{"compound": "tetragonal TmBi₂O₄Br", "space_group": "P4/mmm", "system": "(0 0 1)-oriented surface, terminated by half a layer of Br, with Bi beneath", "method": "DFT (r2SCAN)", "surface formation energy [J/m²]": 0.36}
{"compound": "tetragonal CoCu₃Al₄", "space_group": "P4/mmm", "system": "(1 0 0)-oriented surface, terminated by Al (out of 4 Al), with CoCu₃ beneath", "method": "DFT (r2SCAN)", "WF [eV]": 4.29}
{"compound": "hexagonal HoB₂ (holmium diboride)", "space_group": "P6/mmm", "system": "(10-10)-oriented surface, Ho-terminated, with B beneath", "method": "DFT (r2SCAN)", "WF [eV]": 2.80}
{"compound": "orthorhombic Sr₃AlSb₃", "space_group": "Cmce", "system": "(0 0 1)-oriented surface, Sr-terminated, with 2 Sr beneath, from the bulk band edges", "method": "r2SCAN+rVV10", "EA [eV]": 2.84}
{"compound": "orthorhombic Ta₃ZnN", "space_group": "Cmcm", "system": "(1 3 0)-oriented surface, Zn-terminated, with Ta beneath", "method": "DFT (r2SCAN)", "surface formation energy [J/m²]": 2.14}
{"compound": "monoclinic Al₄TiO₈", "space_group": "C2/m", "system": "Al monovacancy (VAl), site 4i at 0.46 0 0.29, in the growth that favours it most", "method": "r2SCAN with HSE06 band edges", "formation energy ΔE_f with the Fermi level at the center of the bandgap [eV]": 3.60}
{"compound": "orthorhombic CsCuS₄", "space_group": "P2₁2₁2₁", "system": "O dopant on a S site (OS), site 4a at 0.18 0.9 0.1, in the growth that favours it most", "method": "r2SCAN+rVV10 with HSE06 band edges", "remark": "further charges may be stable", "charge-state +2 formation energy (E_F at the VB maximum) [eV]": 1.87, "charge-state 0 formation energy (E_F at the VB maximum) [eV]": 1.46}
{"compound": "hexagonal LaGa₂", "space_group": "P6/mmm", "system": "(0001)-oriented surface, La-terminated, with 2 Ga beneath", "method": "DFT (r2SCAN)", "WF [eV]": 3.28}
{"compound": "diamond-cubic germanium", "system": "substitutional Sb (SbGe)", "method": "hybrid DFT (HSE06)", "remark": "further charges may be stable", "(0/+1) charge transition level above the VBM [eV]": 0.77, "(0/+1) charge transition level below the CBM [eV]": 0.00, "observed": "Ge (Fd-3m): defect level below the conduction band = 9.6 meV (for Sb, donor, approximate); Ge (diamond, Fd-3m): defect level below the conduction band = 0.0096 eV (for Sb, donor)"}
{"compound": "tetragonal ZrFe₄P₂", "space_group": "P4₂/mnm", "system": "single palladium impurity atom", "method": "DFT (r2SCAN)", "remark": "it replaces Fe", "dissolution enthalpy under solute-saturated conditions [eV]": 0.46, "solute-induced volume change [Å³ per solute atom]": 5.2, "solute magnetic moment [μ_B]": 0.2}
{"compound": "monoclinic SrAl₂O₄ (strontium monoaluminate)", "space_group": "P2₁", "system": "self-localized electron", "method": "DFT (r2SCAN)", "remark": "no self-trapped carrier was found", "E_ST [eV]": 0.00}
{"compound": "In4AsP3", "space_group": "P-43m", "system": "P vacancy", "method": "r2SCAN+rVV10 with HSE06 band edges", "zero-phonon line (ZPL) for hole capture at q = -1 [eV]": 0.57, "Franck–Condon relaxation energy on hole trapping by the -1 charge state [eV]": 0.21, "mean energy of the phonons coupled to hole capture by a centre of charge -1 [meV]": 17, "lower limit of the Huang-Rhys parameter for hole capture at q = -1": 12.2, "classical barrier for nonradiative hole capture in charge state -1 [eV]": 0.16, "PL band maximum ħω_max for radiative capture of a VBM hole in charge state -1 [eV]": 0.37}
{"compound": "diopside (calcium magnesium disilicate)", "space_group": "C2/c", "system": "N dopant on an O site (NO), site 8f at 0.15 0.02 0.0", "method": "hybrid DFT (HSE06)", "(+2/+3) charge transition level above the VBM [eV]": 0.25, "(+2/+3) charge transition level below the CBM [eV]": 6.76, "(+1/+2) charge transition level above the VBM [eV]": 0.93, "(+1/+2) charge transition level below the CBM [eV]": 6.08, "(0/+1) charge transition level above the VBM [eV]": 1.33, "(0/+1) charge transition level below the CBM [eV]": 5.68}
{"compound": "Mg(VO)2(PO4)2", "space_group": "P21/c", "system": "(010) surface, ending in half a plane of O over V, from the bulk band edges", "method": "r2SCAN+U", "EA [eV]": 4.18}
{"compound": "La2Au4SnBi", "space_group": "P-3m1", "system": "(0001) surface, ending in Au over La", "method": "DFT (r2SCAN)", "WF [eV]": 4.15}
{"compound": "tetragonal Ba₄TiSb₄", "space_group": "P4₂/nmc", "system": "Sm dopant on a Ba site (SmBa)", "method": "r2SCAN+rVV10 with HSE06 band edges", "300 K emission peak width (FWHM) for capture of a VBM hole by the 0 charge state [eV]": 0.22}
{"compound": "orthorhombic K₂TiO₃ (potassium metatitanate)", "space_group": "Cmcm", "system": "O self-interstitial (Oᵢ)", "method": "r2SCAN with HSE06 band edges", "remark": "further charges may be stable", "(-1/0) charge transition level above the VBM [eV]": 2.98, "(-1/0) charge transition level below the CBM [eV]": 2.21, "(-2/-1) charge transition level above the VBM [eV]": 3.11, "(-2/-1) charge transition level below the CBM [eV]": 2.08}
{"compound": "tetragonal SrCaSe₂", "space_group": "P4/nmm", "system": "Li dopant on a Ca site (LiCa), in the growth that favours it most", "method": "r2SCAN+rVV10 with HSE06 band edges", "remark": "further charges may be stable", "formation energy ΔE_f with the Fermi level at the center of the bandgap [eV]": 0.16}
{"compound": "monoclinic Ba₆Te₃SeS₂", "space_group": "C2/m", "system": "K dopant on a Ba site (KBa), site 8j at 0.25 0.33 0.73", "method": "r2SCAN+rVV10 with HSE06 band edges", "remark": "further charges may be stable", "(-1/0) charge transition level above the VBM [eV]": 0.42, "(-1/0) charge transition level below the CBM [eV]": 1.93}
{"compound": "rutile SnO2", "space_group": "P42/mnm", "system": "F on O's site next to In on Sn's site", "method": "DFT (r2SCAN)", "lowest obtained energy ΔE_min at 3.61 Å defect spacing and charge 0, measured from the closest-pair configuration [eV]": 0.40, "lowest obtained energy ΔE_min at 3.81 Å defect spacing and charge 0, measured from the closest-pair configuration [eV]": 0.34, "lowest obtained energy ΔE_min at 4.26 Å defect spacing and charge 0, measured from the closest-pair configuration [eV]": 0.42, "lowest obtained energy ΔE_min at 4.67 Å defect spacing and charge 0, measured from the closest-pair configuration [eV]": 0.32, "lowest obtained energy ΔE_min at 4.83 Å defect spacing and charge 0, measured from the closest-pair configuration [eV]": 0.40}
{"compound": "2H-barium nickel trioxide", "system": "(20-21)-oriented surface, terminated by half a layer of Ni, with O beneath", "method": "r2SCAN+U", "half the trace of the surface stress tensor (tensile positive) [N/m]": 1.0}
{"compound": "rhombohedral Ba₆SrZr(BO₃)₆", "space_group": "R-3", "system": "Ba monovacancy (VBa)", "method": "DD-RSH-CAM", "remark": "further charges may be stable", "(-1/0) charge transition level above the VBM [eV]": 2.35, "(-1/0) charge transition level below the CBM [eV]": 5.61, "(-2/-1) charge transition level above the VBM [eV]": 2.72, "(-2/-1) charge transition level below the CBM [eV]": 5.24}
{"compound": "hexagonal CaAgP", "space_group": "P-62m", "system": "Si dopant on a P site (SiP), site 1a at 0 0 0", "method": "hybrid DFT (HSE06)", "(-1/0) charge transition level above the VBM [eV]": 0.02, "(-1/0) charge transition level below the CBM [eV]": 0.13}
{"compound": "orthorhombic Ba₂CrO₄", "space_group": "Pnma", "system": "(1 0 1)-oriented surface, terminated by 2 O, with Ba beneath, from the bulk band edges", "method": "r2SCAN+U", "E_vac − E_VBM [eV]": 3.04}
{"compound": "(VₓGa₁₋ₓ)₂O₃ (x = 0.125)", "space_group": "R-3c", "system": "random-alloy phase", "method": "r2SCAN+U", "volume [Å³/atom]": 9.7}
{"compound": "cubic Ta₃Al₂C", "space_group": "P4₁32", "system": "(1 0 0)-oriented surface, terminated by half a layer of TaC, with Al beneath", "method": "DFT (r2SCAN)", "surface formation energy [J/m²]": 2.85}
{"compound": "orthorhombic ScInS₃", "space_group": "Cmc2₁", "system": "S monovacancy (VS), site 4a at 0 0.27 0.27, in the growth that favours it most", "method": "r2SCAN+rVV10 with HSE06 band edges", "remark": "further charges may be stable", "formation energy ΔE_f with the Fermi level at the center of the bandgap [eV]": 1.98}
{"compound": "monoclinic Ca₄Al₂Si₂O₁₁", "space_group": "C2", "system": "Li dopant on a Ca site (LiCa), site 2a at 0 0 0", "method": "r2SCAN with HSE06 band edges", "remark": "further charges may be stable", "0–0 transition energy for electron capture starting from charge state 0 [eV]": 5.16, "d_FC (electron capture, initial charge state 0) [eV]": 1.23, "mean phonon energy E_ph for capture of an electron by the 0 charge state [meV]": 70, "lower bound on the Huang–Rhys factor S for electron capture in charge state 0": 17.7, "classical barrier for nonradiative electron capture in the 0 charge state [eV]": 3.12, "photoluminescence peak energy for radiative recombination of a conduction-band electron with the defect in charge state 0 [eV]": 3.92}
{"compound": "hafnon (hafnium orthosilicate)", "system": "Al–Y defect pair (AlSi–YHf)", "method": "PBE0", "metastable (-1/0) charge transition level above the VBM [eV]": 0.82}
{"compound": "monoclinic Cu₂ZrTe₃", "space_group": "C2/m", "system": "Cu self-interstitial (Cuᵢ)", "method": "hybrid DFT (HSE06)", "(0/+1) charge transition level above the VBM [eV]": 0.24, "(0/+1) charge transition level below the CBM [eV]": 0.06}
{"compound": "orthorhombic BaGe₂O₅ (barium digermanate)", "space_group": "Cmce", "system": "Co dopant on a Ge site (CoGe), site 8f at 0 0.17 0.82, in the growth that favours it most", "method": "r2SCAN with HSE06 band edges", "charge-state +1 formation energy (E_F at the VB maximum) [eV]": -0.25, "charge-state 0 formation energy (E_F at the VB maximum) [eV]": 0.87, "charge-state -1 formation energy (E_F at the VB maximum) [eV]": 2.91, "charge-state -2 formation energy (E_F at the VB maximum) [eV]": 6.72}
{"compound": "hexagonal Tb₃WO₆(BO₃)", "space_group": "P6₃", "system": "antisite Tb on the W sublattice (TbW)", "method": "r2SCAN with HSE06 band edges", "spectral width of the emission at T = 300 K (e⁻ capture, initial q = -2) [eV]": 0.65}